DFT results

With r²SCAN+rVV10, we obtain for the etch reaction ZnF2(s) + 2 Hdmae(g) → Zn(dmae)2(g) + 2 HF(g) (dmae = 2-dimethylaminoethoxide) of bulk solid phase of ZnF2 (space group P42/mnm) a total reaction energy per atom removed of 2.41 eV. With ωB97M-V/SMD//B3LYP-D4, we obtain for the intermediate formed during Si–N scission of Si(OH)3-N(CH3)SiH3 (SiCN model cluster) by HF2⁻ in water (3 further explicit waters, etchant at 1 mol/L, associative path; at this point: adduct) a WBI of the Si–N bond to the leaving group of 0.40, an IAO net charge q(Si) of the central atom of 1.89 e, an IAO atomic charge on the departing N atom of -0.80 e and a bond order (Wiberg) of the new Si–F linkage of 0.51. With r²SCAN with semicore states, we obtain for an O atom (bonded to 1 Ga and 2 Zn at 1.82 to 1.98 Å) in amorphous mixed oxide of indium, gallium and zinc in the atomic proportions 2:3:1 (defect-free, quenched sample 5) (remark: such values missed their lab check; a learned potential made the glass) a C_Q(¹⁷O) of 5.42 MHz. With r²SCAN, we obtain for an O atom (bonded to 4 In; 3.47 Å from the defect) at an O vacancy (charge +2; the missing O was bonded to 2 In and 2 Zn; nearest metals Zn at 1.8 Å, Zn at 2.0 Å, In at 2.4 Å, In at 2.4 Å and Ga at 3.1 Å) in amorphous mixed oxide of indium, gallium and zinc in the atomic proportions 5:1:3 (remark: such values missed their lab check; a learned potential made the glass; includes a lasting rearrangement of the glass) a C_Q(¹⁷O) of -3.71 MHz and a quadrupole asymmetry parameter η of 0.88. With r²SCAN, we obtain for ZnO:P (P6₃mc) with [P] = 5.9×10²⁰ cm⁻³ (1.39% of Zn sites) (periodic array of neutral dopants, at the undoped r2SCAN lattice, site symmetry 3m, no spin-orbit coupling) (remark: the same calculation in HSE06 missed its lab check) a ΔEBM (pristine host, rigid-band model, equal electron density) of 1.648 eV, an optical mass m_opt of the unperturbed host bands filled to the same electron concentration of 0.523 m0 and an unscreened plasma frequency ħω_p (rigid-band model of the undoped host, same electron density) of 2.16 eV. With RPBE//rev-vdW-DF2, we obtain for the surface reaction CH3OH_ads → CH3O_ads + H_ads on Mo(321) with 6.3 × 10¹⁴ cm⁻² of preadsorbed I (1.11 nm² cell) (remark: not checked against measurements) a surface reaction energy ΔE, each adsorbate in its own cell of -0.99 eV. With r²SCAN on r²SCAN+rVV10 geometries, we obtain for the reaction Ge-S + H2S → Ge-SH + H-S of one molecule with one Ge-S bond in amorphous GeS2 network (at one 2.14 Å bond picked for a low transition state, with the attacked Ge bonded to 3 S, and the leaving S to 2 Ge at an angle of 100° to the bond) (remark: the same calculation in r2SCAN+rVV10 missed its lab check on reaction energies; a learned potential made the glass; the attacked bond doesn't fully break) a net reaction energy E_rxn (reference: molecule in vacuum and empty glass matrix, negative values favorable) of -0.61 eV. With PBE0-D3(BJ) on r²SCAN+rVV10 geometries, we obtain for the reaction Si-O + HCl → Si-Cl + H-O of one molecule with one Si-O bond in borosilicate glass (Si30B8O72 model, Si:B = 15:4) (at one 1.63 Å bond picked for a low product, with the attacked Si bonded to 4 O, and the leaving O to 1 B and 1 Si at an angle of 137° to the bond) (remark: the same calculation in r2SCAN+rVV10 missed its lab check on reaction energies; the glass is a bond-switching model) a net reaction energy E_rxn (reference: molecule in vacuum and empty glass matrix, negative values favorable) of -0.36 eV. Calculations on a single Ni impurity atom in low-density glassy SiO2 (charge -1, Fermi level at mid-gap, mean over cells' lowest sites) with r²SCAN (remark: not checked against measurements; the glass is a bond-switching model) yield a heat of solution relative to bulk Ni of 4.86 eV and an E_sol (ref. free Ni atom) of 0.27 eV. Calculations on O absorbed interstitially just under the Si-terminated NbSi2(10-12) surface (1.0 O atoms/nm², most stable site up to 2.15 Å deep) with rev-vdW-DF2 yield a d_min(O–Nb) of 2.26 angstrom. With optB88-vdW//rev-vdW-DF2, we obtain for the CH3CCHCCH3* → CH3CCHCCH2* + H* step on a θ-CuAl2(101) slab with mixed Al/Cu termination (remark: the same calculation in rev-vdW-DF2 missed its lab check; the surface itself rearranges) a reaction barrier measured from the adsorbed reactant of 1.04 eV. Calculations on gallium-site tin neighboring gallium-site calcium in β-Ga2O3 (charge +1, spin 1/2, on the Ga site with 6 O at a mean 2.00 Å and the Ga site with 6 O at a mean 2.00 Å, about C1 symmetry, nucleus: O with 3 Ga at 1.86 to 1.95 Å, 2.76 Å from the atom with the most spin) with r²SCAN on HSE06 geometries yield a nuclear quadrupole coupling constant of ¹⁷O of 6.12 MHz and a net spin within the atom's Voronoi cell of 0.061 electrons.